Simulation summary

compound & space group & case & functional & remark & effective vibrational energy ħΩ of the charge +1 state along the +1/0 configuration coordinate [meV] & energy released on relaxing charge state 0 from the equilibrium geometry of charge state +1 to its own [eV] & Huang–Rhys factor in charge state 0, starting from the geometry of charge state +1 & effective vibrational energy ħΩ of the charge 0 state along the +1/0 configuration coordinate [meV] & free-to-bound emission linewidth at 0 K (electron capture in charge state +1) [eV] \\
\hline
monoclinic hafnium oxide & P2$_{1}$/c & Na substituting for Hf, net magnetization 2 μB (q = +1), 1 μB (q = 0) & DFT-r2SCAN & the same atoms are lower as another defect; one charge would lose its carrier to a band; such values missed their lab check & 19 & 1.07 & 39 & 22 & 0.44 \\